First-principles data

At the rev-vdW-DF2 level, RuH₂(PF₃)₄ adsorbed on the Al-terminated RuAl(100) surface (remark: some starts fell apart, so it may be short-lived) shows a d_max(Ru-P) within the adsorbate of 2.26 Å, a d_max(F-P) within the adsorbate of 1.58 Å and a d_max(Ru-H) within the adsorbate of 1.72 Å.